Relaxed structures from a DFT study of C on In's site at the In core of the 30° Shockley partial in InP (F-43m)

They can include metastable forms and reference structures, such as a clean host or a free molecule. Learned potentials proposed many of the starting structures, and made any amorphous part.

The defect in the dipole's cell (CIn287P288, charge -1), relaxed in r2SCAN:
576
Lattice="22.3452 -20.4671 0.9988 21.172 20.4671 -0.9253 0 0 16.707" pbc="T T T"
P 13.002 9.812 -0.396
In 29.92 10.607 -0.352
P 27.515 9.762 -0.257
In 15.422 10.686 -0.281
P 15.435 13.256 -0.278
P 17.892 6.404 -0.216
P 25.143 6.367 -0.183
In 20.316 7.236 -0.179
In 27.556 7.201 -0.249
P 20.281 9.793 -0.201
In 22.698 10.631 -0.199
P 22.695 13.189 -0.165
In 25.104 14.031 -0.202
In 17.868 14.077 -0.184
P 22.808 2.969 -0.087
In 17.969 3.85 -0.14
In 25.222 3.808 -0.111
P 17.936 16.637 -0.106
P 25.128 16.589 -0.121
In 20.366 17.485 -0.073
In 15.86 0.45 0.045
P 13.523 -0.479 0.143
P 20.531 -0.428 0.058
In 22.942 0.415 0.052
P 18.284 -3.835 0.211
In 20.692 -2.982 0.182
In 13.544 -3.037 0.293
In 27.962 -3.004 0.264
P 30.522 -7.22 0.408
P 32.95 -3.72 0.391
In 11.174 -6.581 0.477
In 32.935 -6.287 0.502
P 11.224 -4.062 0.49
P 8.739 -7.312 0.612
In 6.347 -3.015 0.733
In 35.389 -2.899 0.835
P 6.396 -0.448 0.871
In 4.062 0.468 0.988
P 42.897 -0.42 1.062
In 40.477 0.435 1.093
P 35.592 -0.368 1.234
P 4.416 3.003 1.239
In 6.865 3.837 1.305
P 6.926 6.393 1.424
In 35.887 3.886 1.495
P 35.956 6.437 1.539
P 9.979 -0.643 1.631
P 33.497 3.078 1.609
In 9.362 7.217 1.624
In 31.199 7.154 1.596
P 11.896 2.927 1.723
P 31.145 9.734 1.69
In 11.791 10.694 1.677
P 14.244 6.399 1.773
P 28.779 6.352 1.82
P 16.641 9.82 1.82
In 26.316 10.615 1.837
In 14.305 3.84 1.855
In 28.843 3.786 1.886
P 21.525 6.382 1.918
In 23.942 7.219 1.906
In 16.666 7.258 1.858
P 23.903 9.778 1.887
In 19.066 10.655 1.881
P 19.076 13.216 1.908
P 26.304 13.175 1.871
In 21.495 14.056 1.928
P 31.21 -0.459 2.049
P 19.182 2.985 1.972
P 26.425 2.963 1.986
In 21.6 3.825 1.992
P 21.552 16.616 2.012
In 23.968 17.471 1.99
In 12.245 0.414 2.145
In 26.553 0.411 2.141
In 21.936 -16.618 2.234
P 16.946 -0.422 2.196
P 24.152 -0.443 2.153
In 19.35 0.434 2.156
P 19.531 -17.479 2.274
P 22.005 -14.059 2.325
In 24.42 -13.209 2.337
In 21.984 -6.391 2.346
P 21.912 -3.836 2.278
In 17.094 -2.979 2.304
In 24.327 -2.994 2.294
In 33.477 0.635 2.325
In 17.186 -13.197 2.381
P 24.442 -10.651 2.373
P 17.193 -10.641 2.417
In 19.6 -9.794 2.371
In 26.863 -9.805 2.424
P 19.572 -7.237 2.359
P 26.847 -7.249 2.397
In 14.743 -6.416 2.441
P 14.702 -3.854 2.407
P 29.22 -3.842 2.382
In 31.644 -2.939 2.428
In 12.366 -9.852 2.544
In 29.27 -6.391 2.477
In 9.961 -3.111 2.473
P 31.726 -10.677 2.572
P 12.351 -7.294 2.598
P 34.152 -7.202 2.615
In 7.536 -6.456 2.708
In 36.584 -6.37 2.825
P 7.56 -3.9 2.77
In 7.829 0.427 2.801
P 36.638 -3.813 2.909
In 39.084 -2.991 3.004
P 2.95 -0.434 3.084
In 0.55 0.438 3.126
P 39.351 -0.443 3.205
In 36.958 0.393 3.303
P 8.143 2.928 3.375
P 37.092 2.973 3.537
In 34.769 7.261 3.645
In 10.597 3.733 3.75
In 32.379 3.956 3.739
P 10.587 6.317 3.735
P 32.348 6.487 3.759
In 13.001 7.231 3.845
P 13.002 9.804 3.786
In 29.946 10.601 3.792
In 27.58 7.213 3.91
P 27.532 9.773 3.911
In 15.425 10.663 3.909
P 15.442 13.225 3.931
P 15.527 2.981 3.982
P 30.034 2.955 3.986
In 17.954 3.836 4.043
P 17.883 6.396 3.962
P 25.163 6.376 3.99
In 20.308 7.235 3.998
P 20.28 9.795 3.971
In 22.699 10.638 3.976
P 22.707 13.2 4.006
In 25.121 14.048 3.971
In 17.869 14.061 4.007
P 25.184 16.612 4.05
P 22.817 2.975 4.091
In 25.227 3.817 4.066
P 17.93 16.618 4.101
In 20.353 17.473 4.115
P 20.582 -0.428 4.236
In 15.661 0.434 4.246
In 22.982 0.423 4.239
In 30.129 0.379 4.194
P 23.134 -17.473 4.318
In 25.554 -16.611 4.331
P 27.731 -0.451 4.26
In 18.31 -16.622 4.366
P 25.632 -14.054 4.43
In 20.794 -13.205 4.418
P 23.201 -7.239 4.442
P 18.31 -3.835 4.387
P 25.556 -3.843 4.398
In 20.712 -2.982 4.361
In 27.981 -2.994 4.445
P 13.221 -0.434 4.371
P 18.387 -14.059 4.455
In 28.056 -13.205 4.503
P 20.809 -10.644 4.457
P 28.091 -10.643 4.524
In 15.994 -9.801 4.517
In 23.223 -9.796 4.457
P 15.969 -7.248 4.515
In 18.371 -6.391 4.451
In 25.622 -6.397 4.474
In 13.471 -2.988 4.474
P 13.597 -10.66 4.608
In 30.518 -9.786 4.641
P 30.529 -7.217 4.585
P 32.98 -3.721 4.576
In 11.112 -6.377 4.658
In 32.948 -6.299 4.68
P 11.056 -3.78 4.682
P 8.74 -7.299 4.777
In 6.432 -3.009 4.9
In 35.447 -2.954 5.022
P 6.735 -0.446 4.99
In 4.287 0.426 5.118
In 33.59 0.631 5.126
P 42.873 -0.434 5.273
In 40.479 0.439 5.342
P 4.455 2.981 5.399
P 35.856 -0.458 5.459
In 6.891 3.82 5.459
In 35.953 3.898 5.647
P 6.938 6.383 5.586
P 35.981 6.448 5.72
P 33.57 3.099 5.81
In 9.367 7.218 5.793
P 11.844 2.893 5.931
In 31.153 7.27 5.876
P 31.134 9.818 5.896
In 11.792 10.695 5.854
In 14.274 3.81 6.044
P 14.229 6.375 5.957
P 28.767 6.378 6.008
In 16.655 7.241 6.039
P 16.639 9.804 6.01
In 26.32 10.608 6.009
P 26.299 13.166 6.049
P 19.191 2.99 6.145
In 28.83 3.815 6.058
P 21.53 6.387 6.09
In 23.95 7.221 6.077
P 23.905 9.779 6.06
In 19.066 10.642 6.059
P 19.084 13.2 6.09
In 21.501 14.051 6.102
In 23.977 17.476 6.149
P 26.428 2.967 6.164
In 21.608 3.83 6.168
P 21.564 16.61 6.184
P 16.969 -0.426 6.295
P 24.179 -0.433 6.349
P 31.493 -0.365 6.276
In 19.366 0.438 6.294
P 19.516 -17.47 6.443
In 21.925 -16.61 6.408
In 26.587 0.415 6.355
P 22.004 -14.051 6.5
In 24.418 -13.193 6.514
P 24.447 -10.635 6.548
P 19.579 -7.229 6.544
In 21.991 -6.384 6.528
P 14.706 -3.853 6.535
P 21.922 -3.828 6.462
In 17.097 -2.98 6.462
In 24.339 -2.985 6.474
In 17.208 -13.185 6.558
P 17.203 -10.63 6.602
In 19.61 -9.786 6.552
In 26.869 -9.788 6.603
P 26.864 -7.228 6.573
In 14.754 -6.41 6.601
P 29.259 -3.806 6.556
In 31.685 -2.893 6.61
In 12.102 0.406 6.565
P 31.728 -10.675 6.748
In 12.375 -9.831 6.689
P 12.358 -7.28 6.69
In 29.29 -6.366 6.653
P 34.153 -7.2 6.8
In 7.535 -6.48 6.889
In 9.924 -3.11 6.911
In 36.586 -6.376 7.027
P 7.529 -3.925 6.987
P 36.634 -3.82 7.135
In 39.073 -2.975 7.2
P 3.013 -0.429 7.176
In 7.679 0.445 7.226
In 0.62 0.441 7.252
P 39.305 -0.422 7.44
In 36.907 0.48 7.59
P 8.095 2.965 7.578
P 9.931 -0.634 7.736
P 37.113 3.031 7.727
In 34.767 7.281 7.82
In 10.563 3.753 7.946
In 32.378 3.88 7.908
P 10.578 6.332 7.914
P 32.367 6.439 7.944
In 12.997 7.237 8.023
P 13.001 9.81 7.964
In 29.92 10.613 8.006
P 17.893 6.407 8.138
In 27.564 7.206 8.108
P 27.518 9.765 8.096
In 15.425 10.67 8.095
P 15.444 13.234 8.131
In 25.106 14.03 8.148
P 15.555 2.988 8.154
P 30.016 2.996 8.166
In 17.968 3.853 8.214
P 25.151 6.373 8.172
In 20.316 7.24 8.173
P 20.282 9.796 8.151
In 22.7 10.633 8.152
P 22.696 13.191 8.187
In 17.877 14.058 8.181
P 25.128 16.588 8.232
P 22.82 2.976 8.269
In 25.235 3.816 8.252
P 17.948 16.614 8.273
In 20.376 17.475 8.293
P 20.549 -0.417 8.416
P 27.869 -0.416 8.429
In 22.965 0.422 8.42
In 15.856 0.453 8.398
In 30.294 0.46 8.379
P 23.158 -17.47 8.473
In 25.575 -16.609 8.485
In 20.702 -2.972 8.537
P 13.52 -0.476 8.496
In 18.344 -16.609 8.554
P 25.64 -14.051 8.593
P 18.404 -14.047 8.635
In 20.808 -13.196 8.599
P 20.823 -10.636 8.635
In 23.235 -9.785 8.637
P 23.217 -7.228 8.618
In 18.362 -6.38 8.629
P 18.293 -3.822 8.565
P 25.58 -3.823 8.572
In 13.544 -3.033 8.647
In 28.004 -2.967 8.619
In 28.067 -13.211 8.669
P 28.095 -10.646 8.697
In 15.985 -9.79 8.695
P 15.954 -7.231 8.696
In 25.637 -6.379 8.65
P 13.576 -10.627 8.787
In 30.519 -9.783 8.817
P 30.527 -7.211 8.763
In 11.175 -6.575 8.831
P 11.224 -4.057 8.844
P 32.967 -3.712 8.765
In 32.944 -6.288 8.862
P 8.74 -7.306 8.966
In 6.348 -3.019 9.083
In 35.417 -2.896 9.22
P 6.395 -0.451 9.223
In 4.062 0.468 9.34
P 42.987 -0.437 9.432
In 40.596 0.433 9.481
P 35.646 -0.364 9.641
P 4.415 3.004 9.59
In 6.865 3.838 9.657
In 35.959 3.907 9.849
P 6.927 6.396 9.776
P 35.987 6.457 9.888
P 9.976 -0.641 9.981
P 33.561 3.133 9.985
In 9.363 7.222 9.977
In 11.793 10.707 10.033
P 11.894 2.928 10.077
P 14.244 6.398 10.128
In 31.172 7.238 10.061
P 31.141 9.795 10.08
In 14.302 3.84 10.209
P 28.775 6.375 10.194
In 16.667 7.252 10.217
P 16.647 9.812 10.189
P 23.904 9.782 10.239
In 19.071 10.649 10.24
In 26.317 10.619 10.192
P 26.305 13.177 10.224
P 19.182 2.989 10.322
P 26.445 2.969 10.345
In 21.599 3.83 10.342
In 28.854 3.812 10.29
P 21.525 6.386 10.269
In 23.942 7.224 10.259
P 19.084 13.207 10.274
In 21.502 14.051 10.286
In 23.973 17.47 10.347
P 21.56 16.61 10.377
P 16.944 -0.418 10.547
P 24.219 -0.424 10.503
In 12.241 0.414 10.498
In 19.346 0.438 10.503
In 26.645 0.416 10.511
P 19.573 -17.474 10.605
In 21.968 -16.609 10.576
P 21.931 -3.822 10.628
In 24.349 -2.976 10.646
P 31.408 -0.384 10.551
P 22.02 -14.049 10.677
In 17.215 -13.178 10.733
In 24.433 -13.198 10.689
P 24.451 -10.638 10.726
In 19.615 -9.78 10.724
P 19.585 -7.224 10.712
In 21.998 -6.377 10.699
P 29.233 -3.808 10.739
In 17.097 -2.973 10.657
P 17.208 -10.624 10.769
In 26.871 -9.789 10.777
P 26.86 -7.229 10.751
In 14.748 -6.404 10.797
In 29.282 -6.365 10.832
P 14.704 -3.845 10.761
In 9.96 -3.109 10.827
In 31.656 -2.917 10.806
P 31.729 -10.67 10.927
In 12.374 -9.828 10.909
In 33.654 0.755 10.881
P 12.354 -7.275 10.955
P 34.15 -7.186 10.981
In 7.537 -6.454 11.065
P 7.559 -3.898 11.124
In 36.57 -6.317 11.207
In 7.826 0.428 11.153
P 36.594 -3.75 11.344
In 39.071 -3.009 11.369
P 2.974 -0.436 11.449
In 0.583 0.441 11.506
P 39.449 -0.474 11.564
In 37.093 0.408 11.649
P 8.139 2.93 11.729
P 37.207 2.986 11.846
In 34.785 7.262 11.996
In 10.595 3.735 12.104
In 32.42 3.921 12.12
P 10.587 6.32 12.088
P 13.002 9.809 12.139
P 32.377 6.453 12.157
In 13.001 7.235 12.198
In 29.936 10.621 12.183
P 15.526 2.98 12.335
P 17.885 6.391 12.317
P 25.155 6.379 12.344
In 27.567 7.224 12.284
P 20.284 9.792 12.329
P 27.526 9.783 12.272
In 22.701 10.636 12.332
In 15.422 10.677 12.265
P 15.44 13.242 12.287
In 25.124 14.048 12.327
P 22.815 2.977 12.436
P 30.062 2.963 12.368
In 17.953 3.832 12.396
In 25.225 3.82 12.418
In 20.309 7.233 12.352
P 22.712 13.198 12.364
In 17.871 14.063 12.366
P 25.189 16.612 12.407
P 17.929 16.618 12.465
In 20.35 17.473 12.472
P 20.581 -0.428 12.575
P 27.84 -0.414 12.631
In 15.658 0.434 12.599
In 22.981 0.424 12.565
P 23.141 -17.468 12.676
In 18.389 -16.596 12.7
In 25.559 -16.609 12.687
P 18.313 -3.834 12.738
In 20.716 -2.981 12.71
P 13.219 -0.434 12.724
In 30.292 0.395 12.732
P 25.635 -14.052 12.784
P 18.415 -14.038 12.807
In 20.816 -13.188 12.772
P 20.821 -10.63 12.811
In 23.235 -9.783 12.812
P 23.212 -7.226 12.796
In 18.373 -6.389 12.803
In 25.633 -6.381 12.83
P 25.571 -3.826 12.752
In 13.471 -2.987 12.829
In 27.993 -2.961 12.814
In 28.057 -13.203 12.856
P 28.09 -10.642 12.877
In 15.998 -9.8 12.87
P 15.971 -7.246 12.868
P 30.518 -7.215 12.939
P 13.601 -10.66 12.964
In 30.514 -9.782 12.994
In 11.112 -6.372 13.019
In 32.928 -6.28 13.041
P 11.055 -3.776 13.038
P 32.888 -3.712 12.96
C 34.258 1.097 13
P 8.736 -7.284 13.144
In 6.434 -3.007 13.255
P 6.741 -0.444 13.348
In 35.253 -2.702 13.364
In 4.295 0.427 13.484
P 42.879 -0.435 13.64
P 35.478 -0.042 13.594
In 40.49 0.448 13.717
P 33.851 2.62 13.791
P 4.453 2.983 13.759
In 6.89 3.822 13.815
In 36.035 3.883 13.946
P 6.939 6.385 13.939
P 35.977 6.428 14.068
In 9.368 7.222 14.146
In 11.795 10.709 14.205
P 11.844 2.893 14.284
P 14.23 6.375 14.309
In 31.174 7.227 14.275
P 31.137 9.784 14.26
In 14.275 3.81 14.397
In 28.827 3.815 14.432
P 21.526 6.382 14.445
P 28.764 6.378 14.364
In 16.655 7.241 14.391
In 23.943 7.219 14.433
P 16.642 9.804 14.357
P 23.901 9.777 14.417
In 19.068 10.642 14.414
In 26.313 10.612 14.37
P 19.087 13.201 14.446
P 26.297 13.169 14.408
P 19.188 2.985 14.496
P 26.417 2.965 14.508
In 21.605 3.826 14.517
In 21.504 14.051 14.458
P 21.567 16.611 14.538
In 23.979 17.477 14.505
P 16.966 -0.431 14.644
In 19.363 0.433 14.638
P 24.143 -0.442 14.679
In 26.543 0.407 14.658
P 19.53 -17.461 14.809
In 21.936 -16.608 14.772
P 21.915 -3.834 14.813
In 17.095 -2.985 14.814
In 24.331 -2.992 14.823
P 31.703 -0.24 14.757
P 22.009 -14.049 14.858
In 17.205 -13.196 14.908
In 24.421 -13.193 14.869
P 24.447 -10.636 14.903
In 19.605 -9.79 14.905
P 19.573 -7.234 14.896
P 26.861 -7.231 14.929
In 21.986 -6.389 14.88
P 14.704 -3.86 14.888
P 29.245 -3.805 14.92
In 12.104 0.407 14.92
P 17.199 -10.639 14.953
In 12.37 -9.846 15.048
In 26.869 -9.788 14.957
P 12.356 -7.292 15.045
In 14.751 -6.418 14.955
In 29.285 -6.358 15.009
In 31.625 -2.754 14.987
P 31.731 -10.671 15.098
P 34.15 -7.186 15.147
In 7.53 -6.47 15.252
In 36.561 -6.286 15.338
P 7.528 -3.918 15.346
In 9.925 -3.108 15.267
P 36.58 -3.706 15.402
In 39.038 -2.945 15.536
P 3.005 -0.427 15.538
In 0.608 0.44 15.623
In 7.684 0.446 15.583
P 39.15 -0.382 15.732
In 36.715 0.552 15.822
P 8.096 2.967 15.932
In 32.446 3.455 16.017
P 9.934 -0.633 16.094
P 37.104 3.067 16.098
P 32.39 6.173 16.229
In 34.714 7.215 16.165
In 10.565 3.755 16.3
P 10.579 6.334 16.267
In 12.998 7.239 16.374
P 29.978 2.906 16.501
P 15.556 2.985 16.507
In 30.092 0.332 16.58
P 23.15 -17.471 16.844
In 25.569 -16.611 16.847
P 27.694 -0.473 16.765
In 18.34 -16.602 16.917
P 25.542 -3.855 16.929
P 25.637 -14.054 16.95
P 18.395 -14.045 16.991
In 20.8 -13.199 16.953
In 28.064 -13.215 17.023
P 20.813 -10.643 16.989
In 15.966 -9.82 17.046
In 23.226 -9.799 16.99
P 15.943 -7.256 17.048
P 23.2 -7.245 16.973
In 18.349 -6.395 16.982
In 25.618 -6.404 17.004
P 13.561 -10.68 17.136
P 28.092 -10.652 17.051
In 30.517 -9.789 17.168
